First-principles data

With DFT (PBEsol), we obtain for W_Si in zincblende silicon carbide (neutral, 2 unpaired electrons) (remark: from a small supercell, whose images affect the defect strongly; the force constants are rough; sensitive to a small gap between the defect's levels) a stretching force constant between W and C (the 4 nearest C) of 13.5 eV/Å².